Ba3InAs3 in Pnma, #62 by r2SCAN+rVV10 -> density 5.36 g/cm³, energy above the lowest-energy combination of other phases -36 meV atom⁻¹, cohesive energy per atom 3.88 eV atom⁻¹